Computed values

## InGaZnO₄ (amorphous, low density, 5.24 g/cm³), In atom (bonded to 5 O; 3.74 Å from the defect) at an O vacancy holding one H (charge +1; as H on metal; the missing O was bonded to 1 In, 1 Ga and 1 Zn; nearest metals In at 2.1 Å, Zn at 2.4 Å, Ga at 3.3 Å, In at 3.5 Å and Zn at 3.7 Å)
r2SCAN results
remark: not checked against measurements; a learned potential made the glass; includes a lasting rearrangement of the glass; without the cell's charged background, about 0.2 eV higher per unit of positive charge; with the core hole its sign may differ
initial-state contribution to the In 1s binding energy shift from the average over In atoms in the defect-free film: -0.51 eV
initial-state indium 1s core-electron binding energy minus that of the same atom without the defect: -0.23 eV

## amorphous In-Zn-O with In:Zn = 1:2, In atom (bonded to 4 O; to 5 O without the defect; 2.40 Å from the defect) at an O vacancy (charge +2; the missing O was bonded to 3 In and 2 Zn; nearest metals Zn at 2.2 Å, In at 2.4 Å, In at 2.4 Å, Zn at 2.4 Å and In at 2.6 Å)
r2SCAN results
remark: not checked against measurements; a learned potential made the glass; without the cell's charged background, about 0.2 eV higher per unit of positive charge; with the core hole its sign may differ
initial-state contribution to the In 1s binding energy shift from the average over In atoms in the defect-free film: 0.34 eV
initial-state indium 1s core-electron binding energy minus that of the same atom without the defect: 0.36 eV

## In-Ga-Zn oxide (amorphous, 2:1:3 metal atomic ratio), In atom (bonded to 6 O; 3.62 Å from the defect) at an O vacancy (charge 0; the missing O was bonded to 1 In and 2 Zn; nearest metals In at 1.2 Å, Zn at 2.3 Å, Zn at 2.4 Å, In at 3.0 Å and Zn at 3.1 Å)
r2SCAN results
remark: not checked against measurements; a learned potential made the glass; includes a lasting rearrangement of the glass; with the core hole its sign may differ
initial-state contribution to the In 1s binding energy shift from the average over In atoms in the defect-free film: 0.14 eV
initial-state indium 1s core-electron binding energy minus that of the same atom without the defect: 0.32 eV

## amorphous In-Zn-O with In:Zn = 1:1, In atom (bonded to 5 O; to 6 O without the defect; 2.38 Å from the defect) at an O vacancy holding one H (charge +1; as H on metal; the missing O was bonded to 4 In; nearest metals In at 2.1 Å, In at 2.1 Å, In at 2.4 Å, In at 2.5 Å and In at 3.6 Å)
r2SCAN results
remark: not checked against measurements; a learned potential made the glass; without the cell's charged background, about 0.2 eV higher per unit of positive charge; with the core hole its sign may differ
initial-state contribution to the In 1s binding energy shift from the average over In atoms in the defect-free film: -0.48 eV
initial-state indium 1s core-electron binding energy minus that of the same atom without the defect: 0.35 eV

## In-Ga-Zn oxide (amorphous, 4:2:3 metal atomic ratio), In atom (bonded to 6 O; 3.84 Å from the defect) at interstitial H (charge +1; as a hydroxyl; nearest metals Zn at 2.4 Å, In at 2.4 Å, In at 2.7 Å, In at 2.8 Å and In at 3.0 Å)
r2SCAN results
remark: not checked against measurements; a learned potential made the glass; without the cell's charged background, about 0.2 eV higher per unit of positive charge; with the core hole its sign may differ
initial-state contribution to the In 1s binding energy shift from the average over In atoms in the defect-free film: -0.21 eV
initial-state indium 1s core-electron binding energy minus that of the same atom without the defect: 0.10 eV

## amorphous In-Zn-O with In:Zn = 5:1, In atom (bonded to 5 O; 3.22 Å from the defect) at interstitial H (charge +1; as a hydroxyl; nearest metals Zn at 2.6 Å, In at 2.7 Å, Zn at 2.8 Å, In at 2.9 Å and In at 3.2 Å)
r2SCAN results
remark: not checked against measurements; a learned potential made the glass; without the cell's charged background, about 0.2 eV higher per unit of positive charge; with the core hole its sign may differ
initial-state contribution to the In 1s binding energy shift from the average over In atoms in the defect-free film: 0.25 eV
initial-state indium 1s core-electron binding energy minus that of the same atom without the defect: 0.01 eV

## amorphous In-Ga-O with In:Ga = 2:1, In atom (bonded to 6 O; 3.09 Å from the defect) at an O vacancy holding two H (charge +2; as one H on metal and a hydroxyl; the missing O was bonded to 4 In; nearest metals In at 2.1 Å, In at 2.2 Å, In at 2.3 Å, In at 2.6 Å and In at 3.6 Å)
r2SCAN results
remark: not checked against measurements; a learned potential made the glass; without the cell's charged background, about 0.2 eV higher per unit of positive charge; with the core hole its sign may differ
initial-state contribution to the In 1s binding energy shift from the average over In atoms in the defect-free film: 0.11 eV
initial-state indium 1s core-electron binding energy minus that of the same atom without the defect: 0.09 eV

## In-Ga-Zn oxide (amorphous, 1:1:2 metal atomic ratio), In atom (bonded to 5 O; 3.54 Å from the defect) at an O vacancy holding one H (charge -1; as H on metal; the missing O was bonded to 1 In and 2 Zn; nearest metals Zn at 1.9 Å, Zn at 2.3 Å, Zn at 2.9 Å, In at 2.9 Å and Zn at 3.3 Å)
r2SCAN results
remark: not checked against measurements; a learned potential made the glass; it may ionize in a larger cell; metals trap two of the electrons, and in HSE06 such forms are almost never as stable as charge +1; includes a lasting rearrangement of the glass; without the cell's charged background, about 0.2 eV higher per unit of positive charge; with the core hole its sign may differ
initial-state contribution to the In 1s binding energy shift from the average over In atoms in the defect-free film: 0.12 eV
initial-state indium 1s core-electron binding energy minus that of the same atom without the defect: 0.04 eV

## In-Ga-Zn oxide (amorphous, 3:1:1 metal atomic ratio), In atom (bonded to 5 O; 3.84 Å from the defect) at an O vacancy (charge +2; the missing O was bonded to 2 In, 1 Ga and 1 Zn; nearest metals Zn at 2.1 Å, In at 2.5 Å, In at 2.5 Å, Ga at 2.7 Å and In at 3.5 Å)
r2SCAN results
remark: not checked against measurements; a learned potential made the glass; includes a lasting rearrangement of the glass; without the cell's charged background, about 0.2 eV higher per unit of positive charge; with the core hole its sign may differ
initial-state contribution to the In 1s binding energy shift from the average over In atoms in the defect-free film: 0.33 eV
initial-state indium 1s core-electron binding energy minus that of the same atom without the defect: 0.14 eV

## In-Ga-Zn oxide (amorphous, 10:1:1 metal atomic ratio), In atom (neighbours O at 2.15, 2.16, 2.18, 2.22 and 2.61 Å; H at 1.90 Å; nearest metal In at 3.06 Å; 1.9 Å from the defect) at an O vacancy holding one H (charge +1; as H on metal; the missing O was bonded to 3 In; nearest metals In at 2.1 Å, In at 2.3 Å, In at 2.4 Å, In at 2.9 Å and Zn at 3.2 Å)
r2SCAN results
remark: not checked against measurements; a learned potential made the glass; without the cell's charged background, about 0.2 eV higher per unit of positive charge; with the core hole its sign may differ
initial-state contribution to the In 1s binding energy shift from the average over In atoms in the defect-free film: 0.78 eV
initial-state indium 1s core-electron binding energy minus that of the same atom without the defect: 0.40 eV

## amorphous In-Zn-O with In:Zn = 1:3, In atom (bonded to 5 O; 3.69 Å from the defect) at an O vacancy holding two H (charge 0; as two H on metals; the missing O was bonded to 1 In and 3 Zn; nearest metals Zn at 2.1 Å, Zn at 2.1 Å, Zn at 2.3 Å, In at 2.3 Å and Zn at 3.2 Å)
r2SCAN results
remark: not checked against measurements; a learned potential made the glass; with the core hole its sign may differ
initial-state contribution to the In 1s binding energy shift from the average over In atoms in the defect-free film: -0.20 eV
initial-state indium 1s core-electron binding energy minus that of the same atom without the defect: -0.06 eV

## amorphous In-Ga-O with In:Ga = 1:5, In atom (bonded to 6 O; 2.57 Å from the defect) at interstitial H (charge -1; as a hydroxyl; nearest metals Ga at 2.5 Å, In at 2.6 Å, Ga at 2.7 Å, Ga at 3.0 Å and Ga at 3.1 Å)
r2SCAN results
remark: not checked against measurements; a learned potential made the glass; metals trap two of the electrons, and in HSE06 such forms are almost never as stable as charge +1; without the cell's charged background, about 0.2 eV higher per unit of positive charge; with the core hole its sign may differ
initial-state contribution to the In 1s binding energy shift from the average over In atoms in the defect-free film: -0.33 eV
initial-state indium 1s core-electron binding energy minus that of the same atom without the defect: -0.73 eV